Computed values

Y₃BS₆ (space group Cmc2₁) was studied in DFT (r2SCAN), where its shear modulus equals 32.4 GPa, its Young's modulus equals 84.4 GPa, its Poisson ratio equals 0.30, its density equals 3.62 g/cm³, its hydrostatic bulk modulus equals 70.3 GPa and its universal anisotropy index equals 0.40.